| Formula | System | Functional | Remark | Overall barrier (largest rise from any state to a later one, desorption included) [eV] |
|---|---|---|---|---|
| α-quartz SiO2(0001) with a surface F density of 9.7 nm⁻² | etch step (*O)2SiF2 + HF(g) + H2O(g) → (*O)SiF3 + *OH + H2O(g) (HF breaking the Si-O back bond, with H2O as the proton's relay), simulation box with 1.44 nm² in-plane area | rev-vdW-DF2//r2SCAN+rVV10 | r2SCAN+rVV10 missed its lab check on barriers; a barrierless path may exist; a better way to the gas may need less; a state may be no true minimum; the saddle may be that of another motion | 0.80 |